Calculated properties

* trigonal Cd3Hg3S4Te2 (P3m1): LDA calculated HOMO-LUMO gap 0.000 eV